First-principles data

Formula; Symmetry; System; Functional; Remark; Result
non-crystalline Al2O3 carrying 7.2 OH per nm² of surface; -; N atom (bonded to 2 C and W, and to Al of the surface) of intact adsorbed W(NtBu)2(NMe2)2, coverage 0.45 × 10¹⁴ cm⁻²; HSE06 ΔSCF on r2SCAN+rVV10 geometries; "its lab check passed, but had no case like this; one small patch, and a learned potential made the glass; the surface is metastable, as it has a lower form; at best metastable, as a reacted form is lower"; core-level N 1s binding energy (from the vacuum level of the adsorbate-free surface, calibrated to one measured line) 403.65 eV
α-cristobalite SiO2(101) slab bearing 4.9 single silanols (≡Si-OH) per square nanometer of surface; -; "band of the rock of CH3 bonded to N (the 2nd highest in wavenumber of 3 such; 3 modes per cell) at the reacting site after the step La-O-H* + Hf(NMe2)4 → La-O-Hf(NMe2)3* + HNMe2 (earlier: LaCp3 binds at O-H and loses Cp as CpH, then H2O replaces the grafted group's Cp with OH, releasing CpH (twice)), lateral cell size 1.6 nm²"; r2SCAN+rVV10; "such values missed their lab check in r2SCAN+rVV10; other bonds also changed, which the equation doesn't show; the product may have lower forms"; "harmonic wavenumber (intensity-weighted mean) 1152 cm-1; harmonic wavenumber with D in place of H 927 cm-1"
the aqueous cleavage of the Si-Ge bond of Si(GeH3)(OH)F-GeH3 (a cluster model of SiGe) by water; -; 3 further explicit waters, in pure water, associative path; ωB97M-V/SMD//B3LYP-D4; this method missed its lab check; "Gibbs energy of the reactant complex relative to the separated reactants (25 °C) 11.5 kJ/mol; Gibbs energy of the first transition state relative to the separated reactants (Si-O forms and 2 H transfers, 25 °C) 60.0 kJ/mol; Gibbs energy of the first intermediate relative to the separated reactants (adduct, 25 °C) 59.0 kJ/mol; Gibbs energy of the second transition state relative to the separated reactants (Si-Ge breaks, 25 °C) 69.5 kJ/mol; Gibbs energy of the second intermediate relative to the separated reactants (with the bond broken and a new group on the center, 25 °C) 44.2 kJ/mol; Gibbs energy of the third transition state relative to the separated reactants (2 H transfers, 25 °C) 50.1 kJ/mol"
surface reaction RuF5* + Al* ⟶ RuF4* + AlF* over Al-terminated RuAl(100) with 14.9 nm⁻² of preadsorbed Al; -; simulation cell of 1.07 nm² in the surface plane; rev-vdW-DF2; "this method missed its lab check on clean surfaces' barriers; the surface itself rearranges; it may split as it lands; the layer is metastable; the barrier may be too low, as DFT didn't follow the whole path; further bonds break past the saddle"; activation barrier from the separately adsorbed reactants 0.40 eV
Ge atom dissolved interstitially in amorphous Ru37Ta37N26; -; inserted into the largest voids, then relaxed, average over sites; PBEsol on r2SCAN geometries; "not checked against measurements; a learned potential made the glass"; solution energy (against bulk Ge) 0.66 eV
wurtzite gallium nitride; -; Cd dopant on a Ga site adjacent to a Ga interstitial (Cd_Ga–Ga_i), charge +1, spin 1/2, about Cs symmetry, nucleus: N with 3 Ga at 1.90 to 1.92 Å and 1 Cd at 2.21 Å, 2.73 Å from the atom with the most spin, mean of 2 alike; PBEsol on HSE06 geometries; this charge is never the stable one; "isotropic ¹⁴N hyperfine coupling a 34.7 MHz; axial ¹⁴N hyperfine coupling b (A∥ = a + 2b) 4.44 MHz; quadrupole coupling eQVzz/h of ¹⁴N -0.64 MHz; net spin on the atom (in its Voronoi cell) 0.096 electrons"
o-hafnium oxide; Pca2_1; Mg dopant on a Hf site adjacent to an O vacancy (MgHf–VO), charge -1, spin 1/2, on the O site with 3 Hf at a mean 2.10 Å, about C1 symmetry, nucleus: Hf with 7 O at 2.04 to 2.27 Å, 3.52 Å from the atom with the most spin; DD-PBE0 on HSE06 geometries; "hardly checked against measurements for such a metal; the electron may be partly the host's own; the orbital term is left out, and may be large; the isotropic part lacks core polarization"; "isotropic ¹⁷⁷Hf hyperfine coupling a 22.5 MHz; axial ¹⁷⁷Hf hyperfine coupling b (A∥ = a + 2b) 0.59 MHz"
Al–O bond cleavage by H3PO4 in the aluminum silicate cluster model Al(OH)2(H2O)-OSi(OH)3 in aqueous solution; -; extra explicit H2O: 3, etchant: 1 mol/L, path: alternative to lowest found, mechanism: metal binds incoming group first; r2SCAN-D4/SMD//B3LYP-D4; "this method missed its lab check; the metal has fewer neighbors than in many solids, so may react far more easily than its film; the metal may hold too few waters; ωB97M-V's barriers on metals are below measured ones; forms with a further bridge, which can be much lower, were left out"; Gibbs energy barrier at 25 °C (largest rise from the reactants or any minimum reached first) 44.3 kJ/mol
beta-silicon nitride; P6_3/m; Ta at an interstitial site (Ta_i), total spin moment of 0 μB in the -1 charge state and 1 μB in the -2 charge state, with a metastable structure in the -1 charge state; HSE; "one charge is never the lowest (negative U); a lower electronic state was found; the same atoms are lower as another defect"; "transition level above valence band (-1/-2) 3.97 eV; transition level below conduction band (-1/-2) 1.80 eV"
a-InGaO (In:Ga = 2:1); -; "Ga atom (bonded to 5 O; 3.58 Å from the defect) at interstitial H (charge -1; as a hydroxyl; nearest metals In at 2.6 Å, In at 2.6 Å, In at 2.8 Å, In at 2.9 Å and In at 3.3 Å)"; HSE06 on r2SCAN geometries; "such values missed their lab check; a learned potential made the glass; metals trap two of the electrons, and in HSE06 such forms are almost never as stable as charge +1"; quadrupole coupling C_Q of ⁷¹Ga 24.8 MHz
diamond cubic silicon; Fd-3m; substitutional Bi atom adjacent to F at an interstitial site (Bi_Si–F_i), total magnetic moment 0 μB for q = +2 and 1 μB for q = +1; HSE; "one charge is never the lowest (negative U); the pair isn't bound at some charges; from an extrapolated curve; such values missed their lab check"; "relaxation energy (charge +1, from the geometry of charge +2) 0.08 eV; Huang Rhys factor (charge +1, from the geometry of charge +2) 6.0"
a-In–Ga–Zn–O with cation ratio In:Ga:Zn = 3:2:1; -; "Ga atom (neighbours O at 1.84, 1.92, 2.00 and 2.02 Å; H at 1.75 Å; nearest metal In at 3.04 Å; 1.75 Å from the defect) at an O vacancy holding one H (charge +1; as H on metal; the missing O was bonded to 2 In and 1 Ga; nearest metals Ga at 1.8 Å, In at 2.2 Å, In at 2.3 Å, In at 3.6 Å and Ga at 3.7 Å)"; LAK on r2SCAN geometries; "such values missed their lab check; a learned potential made the glass"; "quadrupole coupling C_Q of ⁷¹Ga -13.9 MHz; field-gradient asymmetry η 0.71"
A-type lanthanum oxide; -; Sn dopant on a La site (SnLa), total spin moment of 0 μB in the +1 charge state and 1 μB in the 0 charge state, with a metastable structure in the 0 charge state; r²SCAN; "one charge is never the lowest (negative U); the carrier changes its orbital on the way; one vibration describes it poorly; from an extrapolated curve; such barriers missed their lab check, and real ones can be far lower"; "classical capture barrier from the configuration-coordinate curves (electron capture at charge +1) 0.04 eV; Marcus capture barrier (electron capture at charge +1) 0.02 eV"
amorphous Ga-Zn oxide (Ga:Zn = 1:5); -; "O atom (bonded to 4 Zn; to 5 Zn without the defect; 2.54 Å from the defect) at an O vacancy (charge +2; the missing O was bonded to 1 Ga and 2 Zn; nearest metals Ga at 2.4 Å, Zn at 2.7 Å, Zn at 2.7 Å, Zn at 2.7 Å and Zn at 2.8 Å)"; r²SCAN; "such values missed their lab check; a learned potential made the glass"; "quadrupole coupling C_Q of ¹⁷O -2.31 MHz; field-gradient asymmetry η 0.88"
tetragonal Ru2Al3; I4/mmm; Os2Al3 structure, under uniaxial tensile stress along [110]; r²SCAN; -; "transverse strain (along [001], at 1% tensile strain) -0.3 %; transverse strain (along [001], at 2.5% tensile strain) -0.7 %; transverse strain (along [001], at 5% tensile strain) -1.3 %; transverse strain (along [001], at 7.5% tensile strain) -1.7 %"
cubic magnesium oxide; Fm-3m; Ni dopant on a Mg site (NiMg), charge-state-specific ground-state geometry; DD-r2SCAN; not checked against measurements; "relaxation volume (charge -1, Fermi level at the valence band top) 4.2 Å³; relaxation volume (charge -1, Fermi level at the conduction band bottom) -6.2 Å³"
RhH(PF3)4 adsorbed on NH-precovered Rh(111) with 5.7 NH per nm²; -; simulation cell of 1.57 nm² in the surface plane; r2SCAN+rVV10//rev-vdW-DF2; "the same calculation in rev-vdW-DF2 missed its lab check on clean surfaces; an adsorbed state may be short-lived; the slab's lower magnetic state isn't used; it binds differently on the clean surface"; change in adsorption energy from the clean surface (positive if weaker) 0.18 eV
T-phase (P4mm) KNbO3 (001) layer between two grounded Ir (001) contacts; -; 16 cation layers, NbO2-terminated bottom and KO-terminated top, fcc Ir strained to match the film, abrupt interfaces, single domain, polarization up after spontaneous reversal from down; r2SCAN+rVV10; "not checked against measurements; a band edge is near the Fermi level in r2SCAN+rVV10, so carriers may spill into the film"; out-of-plane zero-field polarization of the structure in the film's middle 35.1 μC/cm²
w-aluminum nitride; -; Ti dopant on an Al site adjacent to H at an interstitial site (Ti_Al–H_i), total spin moment of 1 μB in the +1 charge state and 0 μB in the 0 charge state, with a metastable structure in the 0 charge state; HISS; "one charge is never the lowest (negative U); a lower electronic state was found; such values missed their lab check"; emission width at 0 K (hole capture at charge 0) 0.59 eV
cubic boron arsenide; F-43m; [111] compression with full transverse and shear relaxation; r²SCAN; on a k-mesh that may miss the band edges; "calculated band gap (at 0% compressive strain) 1.37 eV; calculated band gap (at 0.8% compressive strain) 1.31 eV; calculated band gap (at 2% compressive strain) 1.21 eV; calculated band gap (at 4% compressive strain) 0.99 eV; calculated band gap (at 6% compressive strain) 0.68 eV; calculated band gap (at 8% compressive strain) 0.33 eV"
germanium (100)-(2×1) with a single chlorine on each dimer atom, after 1.6 Cl per nm² are replaced by fluorine; -; lateral cell area of 1.28 nm²; RPBE//r2SCAN+rVV10; r2SCAN+rVV10 missed its lab check on level shifts; shift of the vacuum level from the unmodified surface (against the potential deep in the slab) 0.14 eV
amorphous HfO2/amorphous In3GaZn2O8 heterostructure; -; "Hf atom (bonded to 5 O at 1.96 to 2.07 Å; 2.3 Å from the defect's centre; 2.1 Å into the amorphous HfO2 from the interface) at an O vacancy with added 2 H (charge +4; at the interface) in a stack"; HSE; "one small model of the interface; includes a wider rearrangement of the stack; the passivant doesn't stay bonded at the defect"; intrinsic-atomic-orbital (IAO) charge of Hf (ground state) 1.54 e
amorphous Y2Si2O7; -; reaction Y-O + NH3 → Y-NH2 + H-O of one molecule with one Y-O bond, at one 2.37 Å bond picked as typical, with the attacked Y bonded to 7 O, and the leaving O to 1 Si and 2 Y at angles of 87° and 129° to the bond, with the molecule beside it, before it reacts; r2SCAN+rVV10; "a learned potential made the glass; other bonds change too"; "distance from the attacked Y to the leaving O 2.42 Å; distance from the attacked Y to the molecule's N 2.54 Å; distance from the molecule's N to the transferred H 1.03 Å; distance from the leaving O to the transferred H 1.88 Å"
CH3NC(CH)N on the Al/Cu-terminated (101) facet of the θ phase of CuAl2; -; -; rev-vdW-DF2; this method missed its lab check; formation energy (against CH4(g), NH3(g) and H2(g)) 2.78 eV
unsupported 6-cation-layer Hf0.5Zr0.5O2 (001) slab cleaved from the monoclinic P21/c phase; -; Hf and Zr in alternate planes, 2×1 cell, bare, doped with 1 Ta for Hf and 1 N for O per 53 Å² cell, dopants in the middle layers; one-shot HSE06 on r2SCAN+rVV10 orbitals and geometries; "not checked against measurements; the k-mesh can miss a band edge"; "ionisation energy (face with the higher vacuum level before doping) 8.75 eV; ionisation energy (face with the lower vacuum level before doping) 8.06 eV; electron affinity (face with the higher vacuum level before doping) 3.51 eV; electron affinity (face with the lower vacuum level before doping) 2.82 eV; calculated band gap (counting any surface states) 5.24 eV"
O/Ru(0001) at θ = 1/4 ML, hcp hollow sites, (2×2); -; "band of the antisymmetric Ru-O stretch of O bonded to four Ru (the higher in wavenumber of 2 such; one mode per cell) at the reacting site after the step RuCp2 → Ru(C5H5)* + C5H5*, lateral cell size 1.0 nm²"; r2SCAN+rVV10; the product may have lower forms; "mean length of the stretching bonds 2.029 Å; Cartesian force constant between the bond's two atoms (along the bond) 6.2 eV/Å²"
orthorhombic titanium disilicide; Cmcm; isolated [001] nanowire with a diameter of 0.95 nm, made, modeled as a periodic Ti6Si12 cell of 18 atoms; r²SCAN; "not checked against measurements; magnetic here, unlike the bulk, perhaps spuriously"; "excess energy over the bulk crystal (0 K) 0.875 eV/atom; excess energy per nominal surface area (0 K) 2.36 J/m²"
(2×2)-O/Ir(111), 0.25 ML in fcc hollow sites; -; band of the Ir-H stretch of IrH bonded to 9 Ir (one mode per cell) at the reacting site after the step Pt(MeCp)Me3 → C9H15Pt* + H* (Pt(MeCp)Me3 dissociates at a C-H bond of the ring's methyl), lateral cell size 1.0 nm²; rev-vdW-DF2; "such values missed their lab check in r2SCAN+rVV10; the product may have lower forms"; harmonic wavenumber 2122 cm-1
P on Si's site near the interface of SiO2 on Si(001) (model 3); -; z = 1.5 Å into a-SiO2 (z = 0 at interface 2), bonding neighbors: 4 O; r²SCAN; "one site in one model; one charge is only metastable; includes a wider rearrangement of the stack; the same calculation in HSE06 missed its lab check"; transition level above valence band of Si (+1/0) 1.12 eV
a-GaZnO (Ga:Zn = 1:1); -; "O atom (neighbours Ga at 1.85 Å (which has 4 O), Ga at 1.86 Å (4 O), Zn at 2.10 Å (3 O); 3.36 Å from the defect) at an O vacancy (charge 0; the missing O was bonded to 2 Ga and 1 Zn; nearest metals Ga at 1.6 Å, Zn at 1.7 Å, Ga at 2.8 Å, Zn at 3.0 Å and Ga at 3.2 Å), 1 eV line broadening, absolute energy scale set by the measured peak of ZnO"; r2SCAN with half a core hole; "not checked against measurements; a learned potential made the glass"; "peak cross-section of the O K-edge absorption (1st of 3 peaks) 1.10 Mb; peak cross-section of the O K-edge absorption (2nd of 3 peaks) 0.47 Mb; peak cross-section of the O K-edge absorption (3rd of 3 peaks) 0.51 Mb"
splitting of AlH(CH3)2* into AlH(CH3)* and CH3* on the NiAl(100) surface with aluminum as the outermost layer; -; -; harmonic transition-state theory on RPBE//rev-vdW-DF2; the saddle has no imaginary mode on a rigid slab; "log10 of the forward rate constant in s⁻¹ (200 °C) 12.7; log10 of the forward rate constant in s⁻¹ (300 °C) 12.7; log10 of the forward rate constant in s⁻¹ (400 °C) 12.6; log10 of the backward rate constant in s⁻¹ (300 °C, per site at unit coverages) 4.7; log10 of the reaction probability per collision from the gas (300 °C) 0.0"
aqueous SiF3-OSiH3 + H3PO4 reaction (Si–O cleavage, SiO2 cluster model); -; extra explicit waters: 2, etchant: 1 M, mechanism: associative; ωB97M-V/SMD//B3LYP-D4; this method missed its lab check; "gas-phase electronic part of the Gibbs energy barrier at 25 °C -26.3 kJ/mol; continuum solvation part of the Gibbs energy barrier at 25 °C 16.0 kJ/mol; zero-point part of the Gibbs energy barrier at 25 °C 4.7 kJ/mol; thermal enthalpy part of the Gibbs energy barrier at 25 °C -1.9 kJ/mol; entropic (-TΔS) part of the Gibbs energy barrier at 25 °C 56.5 kJ/mol"